Calculated properties

* hfac adsorbed on Ir(100), hfac: hexafluoroacetylacetonate: rev-vdW-DF2 shortest O-Ir distance (adsorbate O, surface Ir) 2.00 Å, shortest C-Ir distance (adsorbate C, surface Ir) 2.13 Å, intra-adsorbate O–C bond length 1.35 Å, r_max(C–C), adsorbate-internal bonds 1.54 Å, intra-adsorbate C–F bond length 1.35 Å